DFT results

- reaction dmap* → CH3N(CH3)CH2C(CH3)O* + H* on Al-terminated θ-CuAl2(001), dmap: 1-dimethylamino-2-propoxide: rev-vdW-DF2 (remark: this method missed its lab check; the saddle has no imaginary mode on a rigid slab) energy barrier for the surface reaction from the adsorbed initial state 1.79 eV
- rutile (titanium dioxide), complex of Al replacing Ti and a vacant O site, charge +2, spin 1/2, about C1 symmetry, nucleus: O with 2 Ti at 1.89 to 2.07 Å and 1 Al at 1.90 Å, 2.57 Å from the atom with the most spin: PBEsol on HSE06 geometries ¹⁷O Fermi contact term -4.13 MHz, oxygen-17 anisotropic hyperfine constant b, defined by A∥ = a + 2b -8.93 MHz, C_Q(¹⁷O) -1.66 MHz, integrated spin magnetization in the atom's Voronoi volume 0.056 electrons
- compacted SiO₂ glass, reaction Si-O + H2O → Si-OH + H-O of one molecule with one Si-O bond, at one 1.61 Å bond picked as typical, with the attacked Si bonded to 4 O, and the leaving O to 2 Si at an angle of 143° to the bond, in the product: r2SCAN+rVV10 (remark: the glass is a bond-switching model) d(Si–O) between the attacked and leaving atoms 2.97 angstrom, Si–O distance (attacked atom to the molecule's O) 1.64 angstrom, O–H distance (O from the molecule, H the transferred atom) 3.36 angstrom, distance between the leaving-group oxygen and the transferring hydrogen 0.97 angstrom
- tungsten (space group Pm3̄n), one fluorine atom captured by a single vacancy, the lowest of the inequivalent W sites, F next to 3 W: r2SCAN+rVV10 on rescaled r2SCAN geometries (remark: not checked against measurements) interstitial F–vacancy binding energy without zero-point correction (positive = attractive) 3.41 eV, F–vacancy binding energy (relative to interstitial F, positive for attraction, with r2SCAN ZPE correction) 3.42 eV
- hafnium nitride (space group Fm3̄m), F at an interstitial site, most stable site, F next to 4 Hf and 4 N: r2SCAN QTAIM atomic charge q(F) -0.80 e, fluorine atomic volume V from Bader partitioning 6.8 Å3
- Si(100)-2×1 with the dangling bond of every dimer atom saturated by one Cl, etch step (*Si)2(*SiCl)Si• + CF3I(g) → (*Si)2(*SiCl)SiI + CF3(g) (the dangling bond taking I from CF3I), 1.18 nm² cell: r2SCAN+rVV10 outward dipole difference per cell, μ_final − μ_initial, between the surfaces after and before the step, with any gaseous product desorbed 0.02 e Å
- initially bare bixbyite In2O3(111), after replacing 3.4 O per nm² by S, 1.78 nm² cell: r2SCAN+rVV10 ⟨q_Bader⟩, added S, CN_In = 3 -0.90 e, r(S-In), average bond length for added S atoms bonded to 3 In 2.519 angstrom
- vapor-phase elimination of atomic F from BiF₅ to give BiF₄: CCSD(T)//ωB97X-D3(BJ) (remark: not checked against measurements) BDE at 0 K 2.96 eV
- amorphous oxide with a metal composition of In:Ga:Zn = 5:1:3, O atom (bonded to 3 In and 1 Zn; 2.96 Å from the defect) (the lower in coupling of 2 such) at an O vacancy holding one H (charge -1; as H on metal; the missing O was bonded to 1 Ga and 2 Zn; nearest metals In at 1.6 Å, In at 1.8 Å, Zn at 1.9 Å, Zn at 3.5 Å and In at 3.6 Å): HSE06 on r2SCAN geometries (remark: such values missed their lab check; a learned potential made the glass; it may ionize in a larger cell; metals trap two of the electrons, and in HSE06 such forms are almost never as stable as charge +1) ¹⁷O quadrupolar coupling constant C_Q 0.82 MHz
- GaEt3 adsorbed on amorphous Al2O3 with 7.2 OH per nm², coverage 0.90 per nm², intact: RPBE-D3//r2SCAN+rVV10 (remark: not checked against measurements; one small patch, and a learned potential made the glass; the surface is metastable, as it has a lower form) ΔE_ads (negative means binding) -1.25 eV
- decomposition of SiFCH₃* into CH₃* + SiF* on the Si-terminated (021) facet of TiSi₂ in the C49 structure (cell axes a < c < b): RPBE//rev-vdW-DF2 energy barrier for the surface reaction from the adsorbed initial state 1.31 eV
- gas-phase dissociative electron attachment e⁻ + Te(NMe2)(OH) → Te(NMe2)⁻ + OH: r2SCAN-D4//ωB97X-D3(BJ) (remark: not checked against measurements) thermodynamic threshold energy at 0 K 1.07 eV
- gaseous Zr(MeCp)2(OMe), name: methoxobis(methylcyclopentadienyl)zirconium: ωB97M-V//ωB97X-D3(BJ) (remark: not checked against measurements; more diffuse functions might bind the anion more) adiabatic electron affinity EA_ad 0.08 eV, vertical detachment energy of the anion 0.17 eV
- polarite (Pd₂PbBi), r2SCAN structure, axes b < a < c: r2SCAN with spin–orbit coupling areal ballistic conductance for transport normal to the (001) plane 0.273 ×10¹⁵ S/m², areal ballistic conductance for transport normal to the (100) plane 0.325 ×10¹⁵ S/m², areal ballistic conductance for transport normal to the (010) plane 0.336 ×10¹⁵ S/m², areal ballistic conductance for transport normal to the (110) plane 0.354 ×10¹⁵ S/m², areal ballistic conductance for transport normal to the (101) plane 0.322 ×10¹⁵ S/m², areal ballistic conductance for transport normal to the (011) plane 0.316 ×10¹⁵ S/m²
- neutral Be atom interacting with a neutral Nb atom in vacuum, lowest electronic state found, spin-unrestricted: scalar-relativistic r2SCAN number of excess majority-spin electrons at a distance of 1.4 Å 1
- Co at the (10-12)[1-210] symmetric tilt grain boundary in hcp Ru, substituting for Ru, 1.46 solute atoms per nm²: r2SCAN + Landauer transport (remark: this method missed its lab check on pure metals' clean boundaries; what a magnetic solute adds depends strongly on the functional; the functionals differ on the solute's moment; may not be converged) AR_↑ 1.04 fΩ m², AR_↓ 1.06 fΩ m²
- dangling bond on a Si atom back-bonded to three Si, near the interface between SiO₂ and Si-strained Si₀.₇₅Ge₀.₂₅(001), 0.8 Å into the Si0.75Ge0.25 from interface 2, total charge 0, reaction: Si• + HCl → Si-Cl + H: r2SCAN+rVV10 (remark: one path at one site in one model; the released atom ends up bonded, not free; not checked against measurements) ΔE‡ (forward) 0.37 eV, barrier height for the reverse reaction 1.18 eV, energy difference between final and initial states, E_f − E_i -0.81 eV
- neutral Ar atom interacting with a neutral Cd atom in vacuum, lowest electronic state found: scalar-relativistic r2SCAN HOMO level at 0.7 Å separation -3.51 eV, HOMO level at 0.8 Å separation -3.56 eV, HOMO level at 0.9 Å separation -3.78 eV, HOMO level at 1 Å separation -3.88 eV, HOMO level at 1.1 Å separation -3.87 eV, HOMO level at 1.2 Å separation -3.84 eV
- In-Zn-O in the amorphous phase (In:Zn at. ratio 1:1), O atom (bonded to 4 In at 2.15 to 2.32 Å), defect-free, quenched sample 1: r2SCAN (remark: such values missed their lab check; a learned potential made the glass) ¹⁷O quadrupolar coupling constant C_Q -2.98 MHz, EFG tensor asymmetry 0.69
- gaseous Ta(O)H2, name: dihydridooxotantalum: ωB97M-V//ωB97X-D3(BJ) (remark: not checked against measurements) ionization energy without geometry relaxation 8.52 eV, adiabatic ionisation energy 8.18 eV
- WOI₂(ads) → WOI(ads) + I(ads) on Si-terminated tetragonal WSi₂(112): harmonic transition-state theory on rev-vdW-DF2 (remark: this method missed its lab check on barriers; the surface itself rearranges; no saddle, as the path falls straight to the products) log10(k_f/s⁻¹) at 200 °C 13.0, log10(k_f/s⁻¹) at 300 °C 13.1, log10(k_f/s⁻¹) at 400 °C 13.1
- an adlayer of atomic P on Ni/Si-terminated NiSi(010) (axes b < a < c), 1.16 nm² cell: RPBE//rev-vdW-DF2 (remark: not checked against measurements; at best metastable in rev-vdW-DF2) adsorbate formation energy averaged over the layer, 15.6 nm⁻², with chemical potentials set by PH₃(g) and H₂(g) -0.13 eV
- a-InGaZnO₄ model prepared by cooling at 270 K/ps, Zn atom (bonded to 4 O; 3.86 Å from the defect) at an O vacancy (charge 0; the missing O was bonded to 2 In and 1 Ga; nearest metals In at 1.0 Å, In at 2.2 Å, Ga at 2.9 Å, Ga at 3.4 Å and Zn at 3.7 Å): LAK on r2SCAN geometries (remark: such values missed their lab check; a learned potential made the glass; the structure isn't a minimum in HSE06) QCC C_Q for Zn-67 -22.9 MHz
- amorphous oxide with a metal composition of In:Ga:Zn = 5:1:6, O atom (bonded to 2 In, 1 Ga and 1 Zn; 2.85 Å from the defect) at an O vacancy holding two H (charge +2; as one H on metal and a hydroxyl; the missing O was bonded to 3 In; nearest metals In at 2.0 Å, In at 2.3 Å, In at 2.6 Å, In at 2.9 Å and In at 3.3 Å): LAK on r2SCAN geometries (remark: such values missed their lab check; a learned potential made the glass) ¹⁷O quadrupolar coupling constant C_Q -2.69 MHz